With HSE06, we obtain for interstitial H near the interface of amorphous Al2O3 on ZnO(11-20) (0.8 Å into the ZnO from interface 1, bonded to 1 O at charge +1, bonded to 2 Zn at charge -1) (remark: one site in one model; one charge is only metastable; not converged with the cell's size; its depth differs with its charge; this method missed its lab check; includes rebonding) a total mass-weighted displacement, +1/-1 of 17.3 amu^½ Å.
With HSE06, we obtain for a S-for-N substitution adjacent to a Si-for-Al substitution in AlN (charge +1, spin 1/2, about Cs symmetry, nucleus: Si with 3 N at 1.77 to 1.78 Å and 1 S at 2.30 Å, part of the defect and with the most spin) (remark: the isotropic part lacks core polarization) an eigenvalue of A(²⁹Si) closest to zero of -248 MHz, a ²⁹Si principal hyperfine coupling constant (intermediate in magnitude) of -248 MHz and a ²⁹Si A-tensor eigenvalue of greatest magnitude of -381 MHz.
Calculations on the reaction Si-O + H2S → Si-SH + H-O of one molecule with one Si-O bond in Si32P4O74 supercell representing PSG with Si/P = 8 (at one 1.62 Å bond picked as typical, with the attacked Si bonded to 4 O, and the leaving O to 2 Si at an angle of 148° to the bond, at the transition state) with r2SCAN+rVV10 (remark: the glass is a bond-switching model) yield a ν_imag (rest of the glass frozen) of 454 cm^-1, a Si(attacked)–O(leaving) distance of 1.89 Å, a Si(attacked)–S(molecule) distance of 2.36 Å, a separation between the incoming molecule's S and the transferred H of 1.72 Å and an interatomic distance between the departing O and the migrating H of 1.14 Å.
Calculations on a Ti-for-Zr substitution adjacent to the O self-interstitial in monoclinic ZrO2 (space group P21/c) (charge +1, spin 1/2, about C1 symmetry, nucleus: O with 2 Zr at 2.06 to 2.08 Å and 1 Ti at 2.10 Å, 3.2 Å from the atom with the most spin) with PBEsol on HSE06 geometries yield a ¹⁷O Fermi contact term of -3.96 MHz, a ¹⁷O anisotropic hfi parameter (A∥ − a)/2 of -3.68 MHz and a spin density integrated over the atom's Voronoi cell of 0.022 electrons.
Calculations on the gas-phase dissociative ionization e⁻ + Co(vtms)(CO)(NO) → Co(vtms)(CO) + NO⁺ + 2 e⁻ (vtms: vinyltrimethylsilane) with B2GP-PLYP-D3(BJ)//ωB97X-D3(BJ) (remark: not checked against measurements; spin-contaminated; an electronic state is unsure) yield a thermochemical threshold E_th(0 K) of 11.35 eV.
Calculations on a Ga atom (bonded to 4 O; 3.71 Å from the defect) at an O vacancy (charge 0; the missing O was bonded to 3 Ga; nearest metals Ga at 1.3 Å, Ga at 1.8 Å, Ga at 2.9 Å, Zn at 3.4 Å and Ga at 3.5 Å) in amorphous Ga-Zn-O with Ga:Zn = 2:1 with r²SCAN (remark: not checked against measurements; a learned potential made the glass; includes a lasting rearrangement of the glass; with the core hole its sign may differ) yield a Ga 1s BE shift (initial state only) vs. mean Ga BE of the defect-free film of 0.31 eV and a defect-induced initial-state shift in the Ga 1s binding energy of the same atom of 0.22 eV.
With HSE06 on r2SCAN geometries, we obtain for a Zn atom (bonded to 4 O; 3.22 Å from the defect) at interstitial H (charge -1; as H on metal; nearest metals Zn at 1.7 Å, Ga at 1.8 Å, Zn at 2.2 Å, Zn at 3.0 Å and Zn at 3.1 Å) in amorphous Ga-Zn-O with Ga:Zn = 1:5 (remark: such values missed their lab check; a learned potential made the glass; usually not the lowest form at this charge) a ⁶⁷Zn quadrupolar coupling constant C_Q of -23.8 MHz.
Calculations on the gas-phase ion-pair formation e⁻ + NbCl4(OSiMe3) → NbCl3(OSiMe3)⁺ + Cl⁻ + e⁻ with r2SCAN-D4//ωB97X-D3(BJ) (remark: not checked against measurements) yield a thermochemical threshold E_th(0 K) of 6.42 eV.
Calculations on intact adsorbed C2H4 on clean c-TaN(100) with a distorted structure (coverage 0.65 per nm²) with r2SCAN on r2SCAN+rVV10 geometries (remark: the thin slab distorts; the surface is metastable, as it has a lower form) yield a work function after adsorption of 3.52 eV.
With RPBE//r2SCAN+rVV10, we obtain for the reaction SbCl3(g) → SbCl2* + Cl* (dissociative adsorption; the two halves go to opposite ends of two neighbouring dimers) at whichever two nearby dimer atoms give the lowest path (bare Ge and bare Ge) on adsorbate-free Ge(001)-(2×1) (2.56 nm² cell) (remark: not checked against measurements) a reaction energy ΔE, separated reactants → product, at the most favorable site found of -1.13 eV.
With PBEsol on HSE06 geometries, we obtain for an N vacancy (charge -1; 3.7 Å into the amorphous Si3N4 from the interface at the N face (000-1) of Al0.25Ga0.75N; nearest its centre are Si at 1.1 Å, Si at 2.2 Å and Si at 2.4 Å) in a stack of Si3N4/Al0.25Ga0.75N (polar faces) (remark: atoms' shifts narrowly missed their lab check; one small model of the interface) a change in initial-state N 1s binding energy caused by the defect at one atom 3.4 Å from its centre of -2.04 eV, a change in initial-state N 1s binding energy caused by the defect at one atom 3.5 Å from its centre of -0.68 eV, a change in initial-state N 1s binding energy caused by the defect at one atom 3.6 Å from its centre of -0.39 eV and a change in initial-state Si 2p binding energy caused by the defect at one atom 3.6 Å from its centre of -0.88 eV.
With r2SCAN ΔSCF on r2SCAN+rVV10 geometries, we obtain for a C atom (bonded to 3 H and C; one of 4 alike) of intact adsorbed SiH3(NiPr2) on adsorbate-free W (110) facet (coverage 0.88 per nm²) (remark: its lab check passed, but had no case like this; partly dissociated, with a bond stretched by over 18%; at best metastable, as a reacted form is lower; the hole is probably overscreened in this small cell) a C 1s BE (vs. E_F, one-point calibration to experiment) of 284.98 eV.